Computed values

Calculations on CH3C(C)CH adsorbed on Mo(110) with optB88-vdW//rev-vdW-DF2 (remark: the same calculation in rev-vdW-DF2 missed its lab check) yield a formation energy referenced to gas-phase CH4 and H2 of 2.57 eV.

With binary-encounter-Bethe (BEB) theory on Hartree-Fock orbitals with an ωB97M-V threshold, we obtain for gaseous IrCp(NCMe) (name: (acetonitrile)(cyclopentadienyl)iridium) (remark: not checked against measurements; Hartree-Fock's electronic state may differ from DFT's) a total electron-impact ionization cross section at 8 eV of 1.11 Å², a total electron-impact ionization cross section at 10 eV of 2.53 Å², a total electron-impact ionization cross section at 12 eV of 4.33 Å², a total electron-impact ionization cross section at 15 eV of 6.94 Å², a total electron-impact ionization cross section at 20 eV of 11.8 Å² and a total electron-impact ionization cross section at 30 eV of 18.8 Å².

Calculations on the reaction WO2I(g) + e⁻ → WO2⁺(g) + I(g) + 2e⁻ with ωB97M-V//ωB97X-D3(BJ) (remark: not checked against measurements) yield a thermochemical threshold Eth(0 K) of 12.17 eV.

Calculations on SrCu2Sb2 (P4/nmm, No. 129) (r2SCAN structure) with PBEsol yield an average carrier speed at the Fermi level of 8.27 ×10⁵ m/s.

Calculations on a single Ti atom on unsupported pristine trigonal-prismatic (1H) monolayer MoS2 at 6% equibiaxial tensile strain with r²SCAN+rVV10 (remark: not checked against measurements; may not be converged; a trap on the path costs more to leave; the highest hop lies on one face, not in the crossing) yield an energy barrier for passing through the monolayer from the landing site of 0.56 eV.

Calculations on gaseous InF2I (name: difluoroiodoindium) with PBE0-D3(BJ)//ωB97X-D3(BJ) (remark: not checked against measurements; probably a little low, as the bonds to iodine come out too short) yield a vertical EA of 1.34 eV and an E(neutral) − E(anion) at the anion's equilibrium geometry of 3.32 eV.

With r²SCAN ΔSCF on r²SCAN+rVV10 geometries, we obtain for a Cl atom (bonded to Si of the surface) of reacted HfCl4 (split into Cl3FHf (with F from the slab, on F) and Cl (on Si)) on fluorine-passivated Si(100)-2×1 surface with a single F on every dimer atom (coverage 0.85 per nm²) (remark: not checked against measurements; other products may be lower) a Cl 2p3/2 core-level shift with respect to Hf-bound Cl in gaseous HfCl4 of -1.08 eV, an initial-state contribution to the Cl 2p3/2 core-level shift relative to Cl bonded to Hf in gas-phase HfCl4 of 0.69 eV and a Cl 2p3/2 BE shift due to final-state effects, referenced to Cl bound to Hf in HfCl4 vapor of -1.77 eV.

Calculations on titanium-doped Hf0.5Zr0.5O2 in the polar Pca2_1 phase, Ti on 18.8% of cation sites (stress-free, one quasi-random Hf13Zr13Ti6O64 cell, single domain, axis 1 the long one and 3 along the polarization as counted from fluorite) with HSE06 (remark: not checked against measurements) yield a piezoelectric stress coefficient e33 of -2.58 C m⁻², a piezoelectric stress coefficient e31 of -4.96 C m⁻², a piezoelectric stress coefficient e32 of -2.75 C m⁻², a piezoelectric stress coefficient e15 of -0.98 C m⁻² and a piezoelectric stress coefficient e24 of 0.32 C m⁻².

With optB88-vdW//rev-vdW-DF2, we obtain for CH3Br_ads → CH3_ads + Br_ads on aluminum-terminated Al3Ti(110) (remark: not checked against measurements) a reaction energy with each species adsorbed separately of -1.47 eV.

Calculations on C2H6* → 2 CH3* on Al/Ir-terminated IrAl(110) with harmonic transition-state theory on optB88-vdW//rev-vdW-DF2 (remark: the same calculation in rev-vdW-DF2 missed its lab check on barriers) yield a lg(k_fwd/s⁻¹) at 200 °C of -19.2, a lg(k_fwd/s⁻¹) at 300 °C of -13.9, a lg(k_fwd/s⁻¹) at 400 °C of -10.2, a log10 of the reverse rate constant in s⁻¹ at 300 °C, per site at unit coverages of -10.8 and a log₁₀ of the surface reaction probability per collision from the gas phase at 300 °C of -25.5.

With LDA on r²SCAN+rVV10 geometries, we obtain for an unsupported (10-10) slab of corundum-type α-Al2O3 (space group R-3c) containing 12 cation layers (indexed on a 4.8 × 4.8 × 13.0 Å cell, with 2 × (O added as a peroxide) on each face per 62 Å² cell) (remark: not checked against measurements) a surface energy γ (mean of both faces, relative to the crystal and free O2 at 0 K) of 2.3 J m-2, an energy above the bulk α polymorph (corundum, R-3c) plus free O2 at 0 K of 361.1 meV per cation, a peroxide formation energy per added O, referenced to the clean slab and O2 (negative = exothermic) of -0.657 eV and a magnitude of the vacuum potential step across the slab of 0.00 eV.

With a collision-limit estimate on PBE0-D3(BJ), we obtain for the gas-phase reaction [Au(iPr-fmd)]2 → 2 Au(iPr-fmd) (iPr-fmd: N,N'-diisopropylformamidinato) (remark: not checked against measurements) an upper bound on log10(k∞/s⁻¹) at 200 °C of -34.8, an upper bound on log10(k∞/s⁻¹) at 300 °C of -24.8 and an upper bound on log10(k∞/s⁻¹) at 400 °C of -17.8.

Calculations on the etch step *IrF4 + *F → IrF5(g) (the Ir is an adatom, and takes F from the terrace) on Ir(111) with 8.8 F per nm² on its terrace (1.02 nm² cell) with r²SCAN+rVV10 (remark: not checked against measurements; its electronic state is in doubt; the initial surface has a lower form) yield an energy of reaction to the adsorbed products, desorption energy not included of 0.38 eV.

Calculations on the reaction Si-CH3 + HF → Si-F + CH4 of one molecule with one Si-CH3 bond in porous organosilicate glass (SiCOH) with a CH3:Si ratio of 2:3 (Si27C18O45H54 model) (at one 1.84 Å bond picked for a low transition state, with the attacked Si bonded to O at 1.62, O at 1.62, O at 1.63 and C at 1.84 Å, and the leaving C to H at 1.09, H at 1.10, H at 1.10 and Si at 1.84 Å at angles of 110°, 111° and 111° to the bond) with PBE0-D3(BJ) on r²SCAN+rVV10 geometries (remark: the glass is a bond-switching model) yield a calculated zone-center band gap of the bare supercell before adding the molecule of 7.82 eV, a calculated HOMO–LUMO gap of the reactant-complex cell at Γ of 7.85 eV, a calculated transition-state band gap at Γ of 7.77 eV and a calculated Γ-point electronic gap of the cell in the reaction's final state of 7.92 eV.

With PBEsol, we obtain for Nb4V2Si5 (Ibam) (r2SCAN structure, axes c < a < b) a ρ₀λ product along a (constant mean free path approximation) of 18.9 ×10⁻¹⁶ Ω m², a product of bulk resistivity and electron mean free path for current along b, with constant mean free path of 28.2 ×10⁻¹⁶ Ω m², a ρλ along the c axis at constant λ of 15.9 ×10⁻¹⁶ Ω m² and a product of bulk resistivity and electron mean free path ρ0λ (constant λ, conductivity averaged over directions) of 19.9 ×10⁻¹⁶ Ω m².

With PW6B95-D3(BJ)//ωB97X-D3(BJ), we obtain for the gas-phase ligand exchange Ir(acac)(cod) + BH3 → IrH(cod) + BH2OC(CH3)(CHC(CH3)(O)) (acac: acetylacetonate, cod: 1,5-cyclooctadiene) (remark: not checked against measurements) an enthalpy of the singlet transition state for step 2 of 2 relative to the separated reactants at 298 K of -54.3 kJ/mol.

Calculations on one H2 molecule in glassy TiO2 (at one cell's bottleneck, in a ring of 5 Ti and 5 O atoms, centred 1.11 Å from the nearest atom of the undisturbed glass, closest contact H to O 1.98 Å, at the transition state) with r²SCAN+rVV10 (remark: a learned potential made the glass; for the intact gas, which may also react with the glass) yield a net Bader charge on the molecule of 0.00 e, a separation of the bonded atoms in the molecule of 0.749 Å, a maximum atomic displacement of the glass of 1.16 Å and an E_strain (glass) of 0.89 eV.

Calculations on the second transition state in the aqueous cleavage of the Si-O bond of SiF3-OSi(OH)F2 (a cluster model of SiO2) by HF2⁻ (3 further explicit waters, etchant at 1 mol/L, associative path; at this point: Si-F forms and H transfer) with ωB97M-V/SMD//B3LYP-D4 yield a Wiberg bond order (WBO) of the silicon–oxygen bond to the leaving group of 0.61, an IAO partial charge of the central Si of 2.04 e, an IAO atomic charge on the departing O atom of -1.03 e and a Wiberg bond index (WBI) for the incipient Si–F bond of 0.08.

Calculations on an O vacancy occupied by a single H atom in amorphous In-Ga-Zn-O (In:Ga:Zn = 1:2:1) (charge 0, with H bonded to Ga at 1.64 Å, Ga at 1.83 Å, and 2.60 Å from the nearest O) with r2SCAN (remark: a learned potential made the glass) yield a Bader net charge on hydrogen of -0.46 e.

With scalar-relativistic PBE0, we obtain for an isolated neutral Li–F atom pair (lowest electronic state found, head-on collision, by centre-of-mass energy) (remark: not checked against measurements) a minimum internuclear distance at a collision energy of 1 eV of 1.027 Å, a minimum internuclear distance at a collision energy of 3 eV of 0.984 Å, a minimum internuclear distance at a collision energy of 10 eV of 0.880 Å, a minimum internuclear distance at a collision energy of 30 eV of 0.717 Å, a minimum internuclear distance at a collision energy of 100 eV of 0.4592 Å and a minimum internuclear distance at a collision energy of 300 eV of 0.2936 Å.

With r²SCAN+rVV10 with PBEsol's Born charges and ε∞, we obtain for Sr2TiO4:Sn (Ruddlesden-Popper structure, 1 Sn in place of Ti per 4 f.u.) (stress-free, space group P4/m, the ideal Ruddlesden-Popper cell's axes a ≤ b, single domain at 0 K and fixed strain) (remark: this method missed its lab check) an εr along b between E = −1 and +1 MV/cm of 64.2, a ΔPb from 0 to 1 MV/cm (E ∥ b) of 5.60 μC/cm² and a dielectric energy density at an applied field of 1 MV/cm in the b direction of 2.58 J/cm³.

Calculations on an O atom (bonded to 3 In; 2.72 Å from the defect) at an O vacancy holding two H (charge +2; as one H on metal and a hydroxyl; the missing O was bonded to 4 In; nearest metals In at 2.0 Å, In at 2.1 Å, In at 2.7 Å, In at 2.8 Å and In at 3.8 Å) in non-crystalline In2O3 with r2SCAN (remark: not checked against measurements; a learned potential made the glass; without the cell's charged background, about 0.2 eV higher per unit of positive charge; with the core hole its sign may differ) yield an initial-state O 1s core-level binding energy shift relative to the O average in the defect-free film of 0.19 eV and an initial-state contribution to the O 1s binding energy shift, referenced to the same atom with no defect present of 0.24 eV.

Calculations on the gas-phase dissociative ionization e⁻ + ZrCl4(NMe3) → ZrCl3(NMe3)⁺ + Cl + 2 e⁻ with ωB97M-V//ωB97X-D3(BJ) (remark: not checked against measurements) yield a thermochemical threshold Eth(0 K) of 10.49 eV.

With HSE06, we obtain for Ca-doped monoclinic HfO2 (P21/c) with Ca on 9.38% of cation sites and charge-compensating vacancies on 4.69% of O sites (stress-free, one quasi-random Hf29Ca3O61 cell) (remark: not checked against measurements) a shortest lattice parameter of the pseudocubic cell of 5.167 Å, a median of the three pseudocubic lattice parameters of 5.200 Å and a long-axis lattice parameter of the pseudocubic cell of 5.316 Å.

Calculations on O2 group replacing one Se atom in a suspended 1T-SnSe2 monolayer with dielectric-dependent range-separated hybrid r²SCAN (remark: the same atoms are lower as another defect; such values missed their lab check) yield a trap level Et − Ev (2+/0) of 0.60 eV, a trap depth Ec − Et (2+/0) of 1.76 eV and a Fermi-level position of the +2/0 charge-state transition, with the vacuum level as zero of -6.44 eV.

Calculations on perovskite-phase BaTiO3 with Zr occupying 1 of the Ti sites in 8 formula units (stress-free, space group R3m, pseudocubic axes a ≤ b ≤ c) with LDA (remark: the same calculation in PBEsol on the r2SCAN+rVV10 structure missed its lab check) yield a high-frequency dielectric constant along a of 5.93, a relative permittivity at optical frequencies for E ∥ b of 5.93 and a cc component of the high-frequency dielectric tensor ε∞ of 5.93.

Calculations on atomic Al overlayer on RuAl(110) with both Al and Ru exposed (1.01 nm² cell) with r²SCAN+rVV10//rev-vdW-DF2 (remark: not checked against measurements; at best metastable in rev-vdW-DF2; the slab's lower magnetic state isn't used) yield a ΔEf per adsorbate at 13.8 nm^-2 vs. Al(s), mean of -0.77 eV.

Calculations on the reaction Al(Me-amd)* → Al* + Me-amd* on Al-terminated θ-CuAl2(001) precovered with 10.9 Al per nm² (1.46 nm² cell, Me-amd: N,N'-dimethylacetamidinate) with harmonic transition-state theory on rev-vdW-DF2 (remark: this method missed its lab check on clean surfaces' barriers; the surface itself rearranges; the saddle has no imaginary mode on a rigid slab) yield a lg(k_fwd/s⁻¹) at 200 °C of 7.0, a lg(k_fwd/s⁻¹) at 300 °C of 8.1 and a lg(k_fwd/s⁻¹) at 400 °C of 8.8.

With collision-limit rate theory on CCSD(T)//ωB97X-D3(BJ), we obtain for the homogeneous gas reaction in which Hf(CH3O)4 and Al(CH3)3 swap ligands to yield Hf(CH3O)3(CH3) and Al(CH3O)(CH3)2 (remark: not checked against measurements; no saddle was found, and the real rate may be far lower; one step's saddle wasn't found in DFT; the pair may be trapped as a complex) a log10 k∞ at 100 °C (upper limit, k∞ in cm³ molecule⁻¹ s⁻¹) of -11.9, a log10 k∞ at 200 °C (upper limit, k∞ in cm³ molecule⁻¹ s⁻¹) of -11.1, a log10 k∞ at 300 °C (upper limit, k∞ in cm³ molecule⁻¹ s⁻¹) of -10.5 and a log10 k∞ at 400 °C (upper limit, k∞ in cm³ molecule⁻¹ s⁻¹) of -10.1.

Calculations on tetragonal (P42/nmc) Hf0.5Zr0.5O2 with Ba on 3.12% of the cation sites and compensating vacancies on 1.56% of the O sites (clamped to the polar phase's (001) plane at +2% biaxial strain, in its own lowest orientation, one quasi-random Zr16Hf15BaO63 cell) with LDA (remark: not checked against measurements; the tetragonal cell is distorted, and is tetragonal only on average) yield an orientationally averaged ε∞ of 5.25.

Calculations on SiH2Cl2* dissociation to SiHCl2* + H* over the Ru/Si-terminated CsCl-type RuSi(110) slab with harmonic transition-state theory on r²SCAN+rVV10//rev-vdW-DF2 (remark: the same calculation in rev-vdW-DF2 missed its lab check on barriers; it probably has a faster way to split) yield a lg(k_fwd/s⁻¹) at 200 °C of 9.8, a lg(k_fwd/s⁻¹) at 300 °C of 10.4, a lg(k_fwd/s⁻¹) at 400 °C of 10.9, a log10 of the reverse rate constant in s⁻¹ at 300 °C, per site at unit coverages of 9.9 and a log₁₀ of the surface reaction probability per collision from the gas phase at 300 °C of 0.0.

With r²SCAN+rVV10, we obtain for an O atom (in C6H5CoO; bonded to C, and to Ru of the surface) of reacted CoCp(CO)2 (split into C6H5CoO (on Ru) and CO (on Ru)) on clean (0001) surface of ruthenium (coverage 0.99 per nm²) (remark: other products may be lower) a length of the O–C bond of 1.24 Å, a bond length between adsorbate O and surface Ru of 2.19 Å and a perpendicular height above the outermost heavy atom of the adsorbate-free substrate of 2.1 Å.